{"formula": "glassy InGaZnO4", "case": "O atom (bonded to 2 Ga and 1 Zn at 1.85 to 1.93 Å), defect-free, melt-quenched sample 5", "xc": "r²SCAN with semicore states", "remark": "such values missed their lab check; a learned potential made the glass", "NQCC C_Q for ¹⁷O [MHz]": 5.77}